Computed values

Formula  Symmetry  Case  Method  Remark  Highest phonon wavenumber at q = 0 (without LO–TO splitting) [1/cm]
Mo₂TiSi₃  Amm2, No. 38  +0.75% [010] uniaxial strain  PBEsol  without LO-TO splitting  396
TiMo₇  P4/mmm, No. 123  under biaxial strain of -2% in the (001) plane  PET-OMat-S (machine-learned potential)  without LO-TO splitting  297
HfCuAl  P6̄m2, No. 187  -  HSE06  without LO-TO splitting  344
IrRhZnAl  F4̄3m, No. 216  -  LDA  without LO-TO splitting  328
CoBr₃  C2/m, No. 12  lattice parameters set to RhBr₃ values  rVV10  without LO-TO splitting  266
RbNa₂TaSe₄  I4̄2m, No. 121  -  PET-OMat-S (machine-learned potential)  without LO-TO splitting  267
TaRu₂Al  I4̄m2, No. 119  -  PBEsol  without LO-TO splitting  321
SrGeN₂  I4̄2d, No. 122  -  WC  without LO-TO splitting  725
MgAl₂Se₄  I4̄, No. 82  -  PET-OMat-S (machine-learned potential)  without LO-TO splitting  364
LiNi₂Si  Fm3̄m, No. 225  -  PBEsol  without LO-TO splitting  519
La₂AsTe  R3̄m, No. 166  +1% biaxial strain in (112̄0), no Poisson relaxation  PET-OMat-S (machine-learned potential)  without LO-TO splitting  162
TaTiGe2  P2/m  -  PBEsol  without LO-TO splitting  295
Sc2AsTe  R-3m  -  PET-MAD-S 1.6 (machine-learned potential)  without LO-TO splitting  246
Ga3Al2N4P  R3m  -0.5% biaxial strain in the (10-10) plane  PBEsol  without LO-TO splitting  723
AlBN₂  R3m, No. 160  -  PBEsol  without LO-TO splitting  1024
Li₅Ni  P6̄2m, No. 189  -  HISS+SOC  without LO-TO splitting  428
Mo₄Rh₃Pt  Cmm2, No. 35  -  PET-OMat-S (machine-learned potential)  without LO-TO splitting  240
Ta2W5  I4/mmm  -  PBEsol  without LO-TO splitting  213
PdNiIn₂  Fm3̄m, No. 225  -  r2SCAN  without LO-TO splitting  156
In2Al2NAs3  Cm  -  PET-OMat-S+D3(BJ) (machine-learned potential)  without LO-TO splitting  466
Ca₄AuCu  I422, No. 97  -  PBEsol  without LO-TO splitting  194
Hf₂TiS₆  C2/m, No. 12  -  rVV10  without LO-TO splitting  332
Cs₂VI₃F  Immm, No. 71  -  PBEsol  without LO-TO splitting  282
CrB-type NbB  -  +4.5% biaxial strain in (010), no Poisson relaxation  HSE06  without LO-TO splitting  511
Au₂HgSnTe₄  I4̄2m, No. 121  -  optB88-vdW  without LO-TO splitting  165
Ga3Al4As7  R3m  -  PBEsol  without LO-TO splitting  379
Si₂S₃  R3̄m, No. 166  -  r2SCAN+rVV10  without LO-TO splitting  498
Ga₄NP₂As  I4̄2m, No. 121  under +3.6% shear between [110] and [001]  PET-OMAD-S+D3(BJ) (machine-learned potential)  without LO-TO splitting  553
ordered Ga₀.₄Sc₀.₄Al₀.₂N  R3m, No. 160  12 GPa  PBEsol  without LO-TO splitting  750
Zr2SnPtTe8  P3m1  -  rVV10  without LO-TO splitting  201
IrPdCuAl  F-43m  -0.5% uniaxial strain along [110]  MACE-MPA-0 (machine-learned potential)  without LO-TO splitting  261
NbRuNiAl  I4̄m2, No. 119  -  HSE03+SOC  without LO-TO splitting  340